crystal & symmetry & case & theory & result & measured \\
\hline
lanthanum oxyiodide & P4/nmm, no. 129 & 2D slab, 2-layer slab & vdW-DF-cx & EA 3.23 eV & - \\
MnFe$_{5}$(100) surface & P2/m, no. 10 & film thickness 4.8 Å & GGA-PBEsol & total magnetic moment per atom 1.85 μB per atom & - \\
CoCuSi2 & Pmn21 & (100) surface, 12.0 Å film & GGA-PBE & surface formation energy 1.67 J/m2 & - \\
GeSb$_{2}$STe$_{3}$ & R3m, no. 160 & neutral $\mathrm{v_{S}}$, cell size N$_{atoms}$ = 28 & rev-vdW-DF2 & average outward breathing displacement of the defect's nearest neighbours -0.031 Å; greatest distance moved by any host atom 0.211 Å & - \\
monoclinic zirconia(010) surface & - & film thickness 7.9 Å & HSE06@PBE & EA 1.35 eV & ZrO2 (phase not stated): electron affinity 2.4 eV \\
In$_{8}$O$_{11}$N & P1, no. 1 & dopants close together & r²SCAN & lattice parameter a 7.908 Å; b 7.884 Å; lattice parameter c 7.995 Å; minimum distance between the two nitrogen atoms 2.801 Å & - \\
CdI2-type MgBr2 & P-3m1 & sheet, 3 layers & PET-OMat-S+D3(BJ) (machine-learned potential) & cleaving energy 0.21 J/m2 & - \\
C14 Be2Fe & P63/mmc & (10-10) surface, 3.6 Å film & GGA-PBEsol & mean nearest-neighbour distance 2.126 Å; height difference between the highest and lowest nuclei in the film 2.525 Å; closest atom–atom distance 1.996 Å & - \\